Relaxed structures from a DFT study of a Si vacancy near the interface of HfSiO4 on Si(001)

They can include metastable forms and reference structures, such as a clean host or a free molecule. Learned potentials proposed many of the starting structures, and made any amorphous part.

A periodic cell (H8Hf38O176Si245, charge -2), relaxed in HSE06:
467
Lattice="10.8885 10.8885 0 -10.8885 10.8885 0 -1.2979 0.0441 32.6726" pbc="T T T"
O 1.215 3.936 0.106
O 3.617 6.826 0.108
O 1.22 14.814 0.121
O 3.619 17.702 0.115
O -1.612 12.314 0.18
O 9.273 12.311 0.171
Si 4.84 5.772 0.448
Si -5.247 10.237 0.444
Si 4.846 16.65 0.444
Si 0.262 5.222 0.487
Si 5.636 10.244 0.464
Si 0.269 16.104 0.483
Si -2.756 13.388 0.643
Si 2.559 7.929 0.732
Si -3.441 8.653 0.651
Si 7.442 8.658 0.653
Si -0.516 11.226 0.727
Si 10.374 11.228 0.722
Si 8.132 13.383 0.651
Si 2.566 18.809 0.734
Si 2.295 2.884 0.773
Si 2.303 13.765 0.785
Si -1.54 4.174 1.758
Si -4.416 6.865 1.807
Si 6.47 6.868 1.808
Si -4.381 12.122 1.769
Si 6.511 12.121 1.785
Si -1.54 15.065 1.755
Si 3.867 4.148 1.918
Si -7.023 9.52 1.863
Si 3.861 9.52 1.876
Si -1.685 9.569 1.916
Si 9.206 9.569 1.91
Si 3.874 15.033 1.927
Si 1.065 1.409 2.071
Si 1.126 6.725 2.079
Si 1.068 12.291 2.08
Si 1.125 17.612 2.077
Si -2.975 5.486 3.116
Si -2.977 16.377 3.113
Si -8.39 10.878 3.25
Si -5.668 13.568 3.164
Si 5.224 13.566 3.18
Si -0.307 19.06 3.246
Si -0.283 2.842 3.316
Si -5.74 8.145 3.295
Si 5.149 8.143 3.3
Si -0.307 8.17 3.251
Si -3.016 10.918 3.302
Si 2.5 10.876 3.268
Si 7.88 10.913 3.306
Si -0.285 13.732 3.316
Si 2.533 5.425 3.402
Si 2.533 16.316 3.403
Si -4.297 14.966 4.514
Si 6.597 14.967 4.524
Si -1.667 6.81 4.594
Si -4.364 9.527 4.638
Si 1.11 9.514 4.601
Si 6.531 9.522 4.639
Si -7.049 12.267 4.593
Si -1.64 12.31 4.626
Si 3.845 12.265 4.613
Si 9.255 12.307 4.627
Si -1.668 17.702 4.589
Si 1.112 20.407 4.589
Si 1.114 4.096 4.705
Si 3.853 6.817 4.718
Si 1.111 14.988 4.706
Si 3.85 17.712 4.717
Si -0.239 0.026 5.942
Si -0.248 10.914 5.942
Si -2.973 2.762 5.984
Si -5.639 5.424 5.964
Si -0.276 5.479 5.987
Si -2.996 8.165 5.987
Si 2.458 8.182 6.016
Si 7.897 8.164 5.992
Si -5.714 10.908 5.983
Si 5.191 10.898 5.995
Si -8.409 13.591 6.003
Si 2.477 13.598 6.009
Si -2.985 13.655 5.981
Si -5.639 16.305 5.965
Si -0.281 16.377 5.987
Si 2.454 19.085 6.011
Si -1.607 9.545 7.304
Si -4.341 12.274 7.325
Si 6.571 12.266 7.335
Si -7.028 14.968 7.324
Si 3.858 14.982 7.325
Si 1.087 17.726 7.347
Si -1.597 20.434 7.306
Si -1.604 4.099 7.362
Si -4.325 6.794 7.368
Si 1.096 6.815 7.352
Si 3.83 9.54 7.369
Si -7.068 9.557 7.367
Si -9.773 12.234 7.36
Si 1.106 12.239 7.357
Si -1.619 14.999 7.356
Si -4.323 17.676 7.367
Si -0.234 2.725 8.722
Si -2.957 5.445 8.732
Si 2.485 5.439 8.68
Si -5.7 8.177 8.714
Si -0.254 8.19 8.682
Si 5.192 8.152 8.726
Si -2.977 10.897 8.667
Si 2.473 10.895 8.728
Si 7.951 10.901 8.688
Si -5.685 13.624 8.702
Si -0.257 13.622 8.708
Si 5.212 13.624 8.684
Si -2.966 16.338 8.748
Si 2.483 16.363 8.668
Si -0.252 19.095 8.701
Si -8.417 10.902 8.751
Si 6.585 9.541 10.047
Si -1.646 12.254 10.05
Si 3.86 12.28 10.043
Si 1.141 15 10.03
Si -1.584 1.351 10.094
Si -4.335 4.075 10.073
Si 1.165 4.073 10.071
Si -7.079 6.828 10.078
Si -1.591 6.832 10.052
Si 3.82 6.775 10.088
Si -9.78 9.524 10.098
Si -4.317 9.544 10.062
Si 1.109 9.515 10.061
Si -7.022 12.274 10.074
Si -4.341 14.965 10.095
Si -1.601 17.736 10.063
Si -2.988 2.693 11.434
Si -5.698 5.458 11.407
Si -0.206 5.468 11.377
Si -2.956 8.169 11.42
Si 2.461 8.151 11.439
Si -5.673 10.914 11.434
Si -0.275 10.878 11.373
Si 5.225 10.919 11.393
Si 2.529 13.665 11.391
Si -0.212 16.377 11.381
Si -2.959 19.081 11.441
Si -8.417 8.193 11.484
Si -11.088 10.898 11.483
Si -8.341 13.628 11.467
Si -3.021 13.571 11.458
Si -5.711 16.303 11.477
Si 1.131 12.264 12.623
Si -1.581 4.095 12.675
Si 3.865 9.552 12.717
Si -1.604 15.003 12.658
Si -4.35 6.816 12.755
Si 1.118 6.782 12.827
Si -1.612 9.544 12.783
Si -7.008 9.565 12.806
Si -9.608 12.201 12.817
Si 3.866 15.01 12.822
Si -4.356 17.72 12.772
Si 1.108 17.695 12.834
Si -1.607 20.439 12.827
Si -4.358 12.213 12.906
Si 6.527 12.241 12.853
Si -6.992 14.918 12.938
Si -0.17 2.729 13.942
Si -0.211 13.63 13.925
Si -2.977 5.404 14.03
Si 2.474 10.931 13.995
Si -2.976 16.312 14.037
Si -5.617 8.246 14.144
Si -0.287 8.15 14.144
Si 5.194 8.241 14.145
Si 2.51 5.45 14.216
Si -3.038 10.756 14.212
Si 7.888 10.865 14.221
Si 5.191 13.641 14.24
Si 2.52 16.374 14.202
Si -0.259 19.075 14.191
Si -8.174 10.953 14.323
Si -5.685 13.516 14.428
Si -1.586 12.289 15.231
Si -1.538 1.446 15.311
Si 1.099 4.019 15.421
Si -1.794 6.856 15.433
Si 1.174 9.555 15.367
Si 1.086 14.936 15.383
Si -1.751 17.721 15.442
Si -6.987 6.907 15.516
Si -9.672 9.546 15.452
Si 3.692 12.282 15.493
Si -4.226 14.983 15.539
Si -4.248 4.101 15.554
Si 3.884 6.867 15.552
Si 6.541 9.499 15.679
Si -4.555 9.673 15.708
Si -6.854 12.234 16.159
Si -0.12 11.081 16.548
Si -0.478 5.309 16.558
Si -10.97 11.084 16.612
Si -0.482 16.156 16.58
Si -5.221 5.92 16.669
Si -2.522 13.827 16.728
Si -5.221 16.761 16.693
Si -2.517 2.985 16.784
Si -3.614 7.691 16.793
Si 2.748 8.532 16.812
Si 4.901 10.794 16.819
Si -8.117 8.497 16.883
Si -8.828 13.344 16.949
Si 2.012 13.34 16.856
Si -3.54 18.443 16.869
O -1.496 4.203 17.224
O -1.48 15.014 17.189
O 0.909 12.158 17.303
O -9.974 12.182 17.374
O 3.849 9.649 17.517
H -0.87 10.332 17.584
H -0.88 21.242 17.628
O 0.332 6.182 17.663
O -7.203 9.592 17.695
O -6.074 12.132 17.693
O 0.255 16.965 17.754
O -2.721 12.943 18.049
O -2.722 2.105 18.112
H -5.572 5.546 18.064
O 5.337 11.711 18.112
H -5.592 16.4 18.084
O 2.072 8.223 18.271
O 2.333 13.873 18.349
O 2.067 18.813 18.255
O 2.233 3.107 18.423
O -3.289 7.611 18.42
O -3.276 18.462 18.488
Hf 0.553 7.193 19.281
Si -6.318 12.014 19.297
Hf 0.551 18.053 19.321
O -7.903 11.607 19.59
O 3.116 11.558 19.606
Si 4.747 11.915 19.596
O -1 8.602 19.727
Hf -7.695 9.437 19.655
O -0.418 0.511 19.84
O -0.324 11.381 19.803
O -1.014 19.465 19.78
Hf 3.166 9.445 19.883
Hf -2.071 12.66 19.89
Hf -2.134 1.791 19.977
O -1.141 5.935 19.968
Hf -9.454 13.04 19.996
Hf 1.477 13.013 19.962
O -1.159 16.793 20.026
O 4.107 7.762 20.118
O -9.65 9.312 20.146
O -5.732 10.66 20.14
O -5.925 13.379 20.084
O -0.162 14.178 20.142
O -0.236 3.289 20.156
O -6.848 7.766 20.228
O -3.389 11.325 20.187
O 5.033 13.374 20.2
O -6.62 15.976 20.235
O 4.22 15.983 20.244
O 1.888 6.302 20.341
Hf -2.704 7.364 20.265
O 1.239 9.254 20.308
O 7.425 11.333 20.318
O -2.61 14.546 20.434
Hf -2.675 18.22 20.351
Si -0.251 20.775 20.449
O -2.659 3.71 20.478
Si -0.257 9.881 20.463
O 5.144 10.561 20.473
O 1.817 17.156 20.472
Si -1.257 4.452 20.705
Si 3.458 6.398 20.744
Si -1.227 15.299 20.721
Si 3.4 17.279 20.808
Si -6.711 14.524 20.948
Si 4.183 14.547 20.98
O -3.372 9.065 21.135
O -8.252 14.108 21.11
O 2.657 14.068 21.083
Si -4.365 10.454 21.245
O 7.556 9.024 21.275
Si 6.566 10.382 21.436
O -3.906 6.326 21.612
O -3.88 17.154 21.656
O -9.6 11.918 21.915
O 1.352 11.873 21.884
O -7.8 9.836 22.041
O -0.659 9.939 22.021
O -0.605 20.815 22.026
O -1.668 1.702 22.145
O 3.123 9.797 22.06
O -1.6 12.564 22.071
O -0.973 4.816 22.264
O 3.569 6.59 22.326
O -1.686 7.436 22.319
O -0.987 15.634 22.298
O -7.322 6.54 22.394
O -5.245 9.339 22.431
O -6.004 14.764 22.435
O -1.642 18.275 22.361
O -4.063 11.524 22.504
O 4.867 14.817 22.454
O 5.683 9.245 22.594
Si -8.312 11.231 22.696
Si 2.63 11.225 22.716
O 6.843 11.439 22.676
O -7.149 12.284 22.936
O 3.807 12.269 22.938
Si -2.939 12.568 23.048
Hf -3.639 8.134 23.065
Si -1.31 6.109 23.185
Hf -6.874 8.289 23.203
Si 7.908 12.568 23.159
Si -1.276 16.941 23.219
Hf -3.591 18.908 23.188
Hf -4.437 5.179 23.276
Hf 4.085 8.21 23.325
Hf -11.152 11.309 23.294
Hf -0.238 11.315 23.27
O -3.589 14.018 23.332
Hf -4.37 15.944 23.28
O -3.771 3.067 23.421
O -5.195 7.08 23.815
O 5.691 6.979 23.886
O -2.707 5.894 24.005
O -8.886 8.022 23.99
O 2.033 8.017 24.023
O -2.688 16.799 24.047
O -9.125 10.936 24.09
O 1.799 10.935 24.091
Hf -6.357 13.601 24.149
Hf 4.687 13.576 24.148
O -0.044 6.265 24.16
O -0.003 17.075 24.182
O -2.076 11.871 24.288
O 8.817 11.894 24.374
O -3.116 9.175 24.606
O 7.795 9.127 24.683
Si 1.266 6.852 24.871
O -0.288 10.056 24.92
Si 1.301 17.721 24.861
O -0.303 20.932 24.944
O 5.662 12.143 25.041
O -5.227 12.246 24.974
O -6.975 9.207 25.12
O -5.294 15.299 25.141
O -5.275 4.48 25.161
O 2.346 5.687 25.216
O 3.918 9.221 25.19
O 2.403 16.58 25.209
O -7.897 14.049 25.312
O 3.108 14.055 25.277
Hf -9.209 9.457 25.681
Hf 1.689 9.464 25.692
Hf -2.086 10.328 25.747
Hf 8.803 10.326 25.8
Si 2.493 4.414 26.201
O 0.899 7.719 26.186
Si 2.554 15.285 26.166
O 0.923 18.587 26.175
Si -5.012 12.01 26.531
Si -6.409 9.281 26.642
Si 5.873 11.985 26.605
Si 4.473 9.284 26.715
O -3.487 11.571 26.894
O -1.096 12.068 26.94
O 1.1 15.118 26.899
O -1.1 1.181 26.982
O 1.055 4.266 26.955
O -5.285 8.184 27.041
O -5.876 10.753 27
O 7.401 11.555 26.967
O 5.6 8.178 27.083
O 5.013 10.741 27.119
Hf -5.184 4.451 27.175
O -9.726 10.641 27.195
O 1.171 10.655 27.189
Hf -5.201 15.326 27.167
O -5.284 13.399 27.279
O 5.61 13.409 27.283
O -1.938 9.198 27.381
O -7.318 15.53 27.429
O 3.587 15.518 27.433
O -1.936 20.085 27.431
O -7.756 9.129 27.507
O 3.118 9.115 27.559
O -3.268 4.718 27.738
O -3.285 15.615 27.713
Si -10.713 11.66 27.827
Si 0.169 11.668 27.807
O -9.786 12.894 28.41
O 1.091 12.897 28.402
O -5.71 6.147 28.628
Si -5.118 7.662 28.59
Si 5.767 7.655 28.631
Hf -2.514 11.978 28.648
O -5.716 17.03 28.649
Hf 8.387 11.976 28.701
Hf 0.588 14.985 28.734
Hf 0.58 4.087 28.794
O -1.337 14.104 28.843
O -1.337 3.206 28.903
Si -2.435 8.897 28.877
Si -2.436 19.785 28.924
Si -2.261 4.593 28.989
O -3.533 7.695 28.956
Si -2.259 15.488 28.954
O -0.939 16.496 29.042
O -3.537 18.584 29.001
O -0.94 5.601 29.075
O -7.37 11.729 29.061
O 3.498 11.733 29.092
O -11.491 11.179 29.199
O -0.622 11.186 29.171
O -3.067 10.265 29.454
O 7.835 10.264 29.514
O -6.006 8.563 29.572
O 4.874 8.553 29.611
Si -8.598 12.575 29.576
Si 2.266 12.583 29.584
O -5.653 14.691 29.571
O 5.232 14.698 29.583
O 1.598 16.6 29.623
Hf 3.674 5.036 29.705
O 1.597 5.707 29.662
Hf -7.555 9.776 29.658
Hf 3.327 9.777 29.687
Hf 3.671 15.926 29.69
O -1.114 8.5 29.808
O -3.72 12.966 29.774
O 7.156 12.967 29.796
O -1.107 19.382 29.837
O -9.289 8.777 29.92
O 1.587 8.787 29.937
O -8.496 14.188 29.884
O 2.375 14.199 29.872
O -3.181 4.554 30.332
O -3.171 15.44 30.303
Si -4.35 3.402 30.446
Hf 0.15 7.008 30.406
Si -4.338 14.287 30.427
Hf 0.158 17.886 30.396
O -9.319 11.546 30.61
O 1.53 11.565 30.618
Hf -10.703 10.086 30.748
Hf 0.16 10.097 30.735
O 3.964 5.384 31.597
O -7.034 10.248 31.569
O 3.839 10.263 31.592
O 3.957 16.272 31.588
O -0.929 16.956 31.739
O -0.945 6.088 31.75
H -4.3 8.294 31.96
H 6.576 8.302 31.959
O -4.732 14.076 31.971
O 6.14 14.076 31.989
O 0.409 8.413 32.063
O -11.904 10.771 32.089
O -1.037 10.768 32.084
O 0.424 19.288 32.058
H -9.204 13.117 32.341
H 1.697 13.112 32.355
